Calculated properties

| formula | symmetry | case | method | remark | result |
|---|---|---|---|---|---|
| SiO2 | I-4m2 | Ag substituting for Si (site 1 of 2), 20% Ag | PBEsol | - | total magnetization of the cell 1 μ_B; largest local magnetic moment (spin contribution) 0.312 μ_B |
| SnSi4C5 | No. 156 | neutral C vacancy (V_C) (site 4 of 5), periodic cell with 30 atoms | PBE | doubtful | total magnetization of the cell 0.401 μ_B; largest local magnetic moment (spin contribution) 0.036 μ_B |
| M'-yttrium tantalate | - | neutral Y vacancy (V_Y), periodic cell with 24 atoms | PBE | - | total magnetization of the cell 3 μ_B; largest local magnetic moment (spin contribution) 0.437 μ_B |
| In6P5As | No. 21 | Ge incorporated on the P sublattice (Ge_P) (site 1 of 3), 10% Ge doping | r2SCAN | doubtful | total magnetization of the cell 0.222 μ_B; largest local magnetic moment (spin contribution) 0.055 μ_B |
| Mo2Se3Te | No. 156 | Bi incorporated on the Mo sublattice (Bi_Mo) (next to 6 Se), 1 out of 8 | PBE | doubtful: the moment doesn't fit the electron count, so bands are partly filled on this k-mesh | total magnetization of the cell 0.636 μ_B; largest local magnetic moment (spin contribution) 0.208 μ_B |
| 2H-aluminum nitride | - | C incorporated on the N sublattice (C_N), 12.5% C doping | r2SCAN | - | total magnetization of the cell 1 μ_B; largest local magnetic moment (spin contribution) 0.345 μ_B |
| BiSbSTe2 | - | As incorporated on the Te sublattice (As_Te) (next to 3 Sb) in a sheet, 12.5% As doping | HSE06 | doubtful: the k-mesh, or the interpolation on it, may be too coarse | total magnetization of the cell 0.500 μ_B; largest local magnetic moment (spin contribution) 0.080 μ_B |
| InGaS3 | No. 155 | Ge incorporated on the Ga sublattice (Ge_Ga), 25% Ge doping | PBEsol | doubtful: the moment doesn't fit the electron count, so bands are partly filled on this k-mesh | total magnetization of the cell 0.871 μ_B; largest local magnetic moment (spin contribution) 0.128 μ_B |
| Cu2InAlO4 | R-3m | neutral Cu vacancy, 32-atom cell | PBEsol | doubtful | total magnetization of the cell 0.461 μ_B; largest local magnetic moment (spin contribution) 0.111 μ_B |
| K2PdBr4 (potassium tetrabromopalladate(II)) | No. 123 | Sb incorporated on the Pd sublattice (Sb_Pd), 12.5% Sb doping | PBE | doubtful | total magnetization of the cell 1 μ_B; largest local magnetic moment (spin contribution) 0.489 μ_B |
| ScInAl4N6 | Cm | Cd substituting for Al (site 2 of 2), 1 in 12 | PBEsol | - | total magnetization of the cell 1 μ_B; largest local magnetic moment (spin contribution) 0.246 μ_B |
| MgCdSe2 | No. 156 | P incorporated on the Se sublattice (P_Se) (next to 1 Cd and 3 Mg), 25% P doping | PBE0 | doubtful | total magnetization of the cell 0.375 μ_B; largest local magnetic moment (spin contribution) 0.222 μ_B |
| PbCdSSe | R3m | neutral Pb vacancy, 28-atom cell | PBEsol | doubtful | total magnetization of the cell 0.359 μ_B; largest local magnetic moment (spin contribution) 0.055 μ_B |
| Ge5Si | No. 156 | Ga incorporated on the Ge sublattice (Ga_Ge) (site 7 of 10), 2.5% Ga doping | HSE06 | doubtful | total magnetization of the cell 0.000 μ_B; largest local magnetic moment (spin contribution) 0.000 μ_B |
| LaY2LuO6 | No. 156 | Hf incorporated on the Y sublattice (Hf_Y) (4-fold site), 1 out of 6 | PBE | doubtful | total magnetization of the cell 0.203 μ_B; largest local magnetic moment (spin contribution) 0.023 μ_B |
| MgZnO2 | P3m1 | La substituting for Mg (site 2 of 2), 25% La | PBE | doubtful | total magnetization of the cell 0.094 μ_B; largest local magnetic moment (spin contribution) 0.023 μ_B |
| HfZrGeSnO8 | No. 82 | Al incorporated on the Sn sublattice (Al_Sn), 1 out of 4 | r²SCAN+rVV10 | - | total magnetization of the cell 1 μ_B; largest local magnetic moment (spin contribution) 0.108 μ_B |
| BiBr3 (bismuth bromide) | No. 162 | Te incorporated on the Br sublattice (Te_Br), 16.7% Te doping | LDA | - | total magnetization of the cell 1 μ_B; largest local magnetic moment (spin contribution) 0.450 μ_B |
| Cd3Al2SnO8 | Cm | neutral Cd vacancy (site 2 of 3), 28-atom cell | r2SCAN | - | total magnetization of the cell 2 μ_B; largest local magnetic moment (spin contribution) 0.283 μ_B |
| InAl5P6 | No. 156 | neutral P vacancy (V_P) (site 5 of 6), periodic cell with 48 atoms | PBE+D3(BJ) | doubtful: the moment doesn't fit the electron count, so bands are partly filled on this k-mesh | total magnetization of the cell 0.777 μ_B; largest local magnetic moment (spin contribution) 0.144 μ_B |
| Hf3ZrTi2N6 | No. 2 | vanadium incorporated on the Ti sublattice, 1 out of 4 | HSE06+D3(BJ)-ATM | doubtful | total magnetization of the cell 1.704 μ_B |
| CrTaO4 | Cmmm | neutral Ta-on-Cr antisite, under -3% of biaxial strain in the (001) plane ({001} on the underlying tetragonal axes), 24-atom cell | PBE | doubtful: the moment doesn't fit the electron count, so bands are partly filled on this k-mesh | total magnetization of the cell 10.37 μ_B; largest local magnetic moment (spin contribution) 2.901 μ_B |
| Ta3SbO10 | No. 6 | N incorporated on the O sublattice (N_O) (site 1 of 10), 5% N doping | PBE | - | total magnetization of the cell 1 μ_B |
| Sb2Se3 | - | Ge substituting for Sb (6-fold site) in a sheet, 12.5% Ge | PBE | doubtful | total magnetization of the cell 0.333 μ_B; largest local magnetic moment (spin contribution) 0.056 μ_B |